compound	symmetry	system	method	result
cubic ScZrW₄	F-43m, #216	-1.5% biaxial strain parallel to (111)	r2SCAN	lattice constant a 7.572 Å; volumetric mass density 13.34 g/cm³; mean distance to the closest neighbouring atom 2.810 Å; minimum distance from W to its nearest neighbors 2.647 Å; longest W bond length in the first coordination shell 2.708 Å; out-of-plane strain ε_⊥ for the (111) orientation 1.319 %
Mg2HfZr7Zn2	I4mm	+2% uniaxial strain along [001]	r2SCAN	lattice constant a 4.516 Å; c 25.69 Å; volumetric mass density 6.315 g/cm³; mean distance to the closest neighbouring atom 3.023 Å; minimum distance from Hf to its nearest neighbors 2.896 Å; longest Hf bond length in the first coordination shell 3.194 Å
Cd2Hg2ZnS5	I-4m2	-	r2SCAN	lattice constant a 4.081 Å; c 29.24 Å; volumetric mass density 5.808 g/cm³; mean distance to the closest neighbouring atom 2.491 Å
tetragonal LaAgSi	I4₁md, #109	+1.2% biaxial strain parallel to (001)	r2SCAN	lattice constant a 4.375 Å; c 15.15 Å; volumetric mass density 6.294 g/cm³; mean distance to the closest neighbouring atom 2.785 Å; minimum distance from La to its nearest neighbors 3.317 Å; longest La bond length in the first coordination shell 3.355 Å
orthorhombic TaMoIr₂	Pmmm, #47	-	r2SCAN	lattice constant a 2.810 Å; unit-cell parameter b 3.890 Å; c 5.591 Å; volumetric mass density 17.97 g/cm³; mean distance to the closest neighbouring atom 2.753 Å
orthorhombic Cu₂GeS₂Se	Imm2, #44	-	r2SCAN	lattice constant a 3.830 Å; unit-cell parameter b 11.26 Å; c 5.378 Å; volumetric mass density 4.907 g/cm³; mean distance to the closest neighbouring atom 2.280 Å; minimum distance from Ge to its nearest neighbors 2.225 Å
In6NP2As3	P3m1	-	r2SCAN	lattice constant a 4.148 Å; c 20.38 Å; volumetric mass density 5.413 g/cm³; mean distance to the closest neighbouring atom 2.490 Å; minimum distance from In to its nearest neighbors 2.165 Å; longest In bond length in the first coordination shell 2.635 Å
trigonal SnGe₄Si	P3m1, #156	-	r2SCAN	lattice constant a 4.087 Å; c 10.05 Å; volumetric mass density 4.994 g/cm³; mean distance to the closest neighbouring atom 2.462 Å